formula; space group; system; method; remark; valence band maximum below the vacuum level [eV]
Ba₂F₆Mg; -; (100) film, about 8 Å thick, orientation given in the ordered crystal's axes, with chlorine in place of the outermost fluorine; PBEsol; -; 7.14
trigonal bismuth selenobromide (BiSeBr); P3m1; sheet, thickness 1 layer; r²SCAN+D3(BJ); doubtful; 6.42
monoclinic Ba₂FN₂; C2/c; (010) surface plane, 8.2-Å-thick slab; r2SCAN; -; 1.25
rhombohedral ordered In₀.₆Al₀.₄Sb; R3m; (11-20) surface plane, 9.0-Å-thick slab; WC; -; 4.62
Bi2Se2Te; -; S substituting for Se (6-fold site) in a sheet, 1 in 14; r²SCAN-L; doubtful; 5.59
rhombohedral ordered MgSe₀.₂₅Te₀.₇₅; R3m; (11-20) surface plane, 11.2-Å-thick slab; HSEsol; -; 6.34
tetragonal Cl₄Cs₂O₂Ru; I4/mmm; (100) surface plane, 14.5-Å-thick slab; r2SCAN; -; 6.62
CsRb4Br5; I4/mmm; (001) surface, 17.3 Å film; HISS+SOC; -; 6.83
monoclinic ordered Ga₀.₄Al₀.₆N; C2/m; (001) surface plane, 9.2-Å-thick slab; PBEsol; -; 4.93
MgCu2Se2; R-3m; (10-11) surface, 10.0 Å film; rev-vdW-DF2; -; 4.99
orthorhombic Cd₂I₇Tl₃; Pbam; (010) surface plane, 7.4-Å-thick slab; HSE06; -; 6.33
tetragonal AgScTe₂; P-42₁m; (100) surface plane, 13.4-Å-thick slab; BEEF-vdW; -; 5.47
rhombohedral ClH₂La; R-3m; sheet, 2-layer; r²SCAN+D4; -; 6.49
monoclinic Br₂S₂Zr; C2/m; sheet, thickness 1 layer; rVV10; -; 6.31
cubic KNa₂P; Fm-3m; (110) surface plane, 10.1-Å-thick slab; vdW-DF-cx; -; 2.74
trigonal O₅Sc₂Zn₂; P-3m1; (10-10) surface plane, 11.0-Å-thick slab; PBEsol; -; 5.73